Computed values

## a Ge dangling bond (backed by two Ge and one O) near the interface of HfO2 on Ge(001), 0.4 Å into the Ge from interface 2, the lower (001) face of Ge against HfO2, total charge 0, reaction: Ge• + H2O → Ge-OH + H
r²SCAN results
remark: one path at one site in one model; the released atom ends up bonded, not free; may include a change elsewhere in the stack; not checked against measurements
energy of the final state relative to the neutral dangling bond alone and H2O in the gas: 0.49 eV